Computed values

When Mg3Ni3MnO8 (space group R-3m) is calculated with r2SCAN+U, the bulk modulus is 168 GPa. When C15 ScAl2 (space group Fd-3m) is calculated with r²SCAN, the bulk modulus is 95 GPa. We ran r2SCAN+rVV10 on ReTeS (space group F-43m) and found that its bulk modulus is 86 GPa. When BeCdSi2N4 (space group I-4) is calculated with r²SCAN, the bulk modulus is 203 GPa. When ZnIrTi (space group Pnma) is calculated with r²SCAN, the bulk modulus is 175 GPa. We ran r²SCAN on PbAl2O5 (space group Cmcm) and found that its bulk modulus is 152 GPa. When NiLaSi (space group I4_1md) is calculated with r²SCAN, the bulk modulus is 97 GPa. We ran r²SCAN on SnZnAg2S4 (space group I-42m) and found that its bulk modulus is 62 GPa. We ran r²SCAN on ScAg2 (space group I4/mmm) and found that its bulk modulus is 99 GPa. When GaCdAgTe3 (space group Cc) is calculated with r2SCAN+rVV10, the bulk modulus is 46 GPa. We ran r2SCAN+rVV10 on AlMg2AgSe4 (space group I-42m) and found that its bulk modulus is 55 GPa. When NiGeO2 (space group P2_1/c) is calculated with r2SCAN+U, the bulk modulus is 32 GPa.